r2SCAN ΔSCF gives the nearest metal to an H on metal at an O vacancy holding one H (charge +1) in amorphous InGaZnO4 of low density (4.75 g/cm³) (remark: not checked against measurements; a learned potential made the glass; some sites include a lasting rearrangement of the glass) a dispersion (1 s.d.) of gallium 2p core-level shifts among the 13 such sites occupied by gallium of 0.31 eV.
HSE06 ΔSCF on r2SCAN geometries predicts that the metal atom (of those within 4 Å) whose 1s level changes most at an O vacancy (charge +2) in amorphous Ga-Zn oxide (Ga:Zn = 5:1) (remark: not checked against measurements; a learned potential made the glass; some sites include a lasting rearrangement of the glass) has a dispersion (1 s.d.) of gallium 2p core-level shifts among the 28 such sites occupied by gallium of 0.34 eV.